{"formula": "ZnBe2Se3", "sg": "Cc", "xc": "r2SCAN+rVV10", "atomic volume [Å^3/atom]": 18.7}
{"formula": "SrNiN", "sg": "P42/mmc", "xc": "r²SCAN", "calculated density [g cm⁻³]": 5.36, "cohesive energy (E_coh) [eV per atom]": 4.38}
{"formula": "TmB12C2", "sg": "Immm", "case": "(011) surface", "xc": "r²SCAN", "surface energy per unit area [J/m2]": 1.78}
{"formula": "ordered LaDyMgIn0.5Al0.5", "sg": "P-4m2", "xc": "r²SCAN", "remark": "4f moments left out", "total magnetic moment per atom [Bohr magnetons per atom]": 0.00}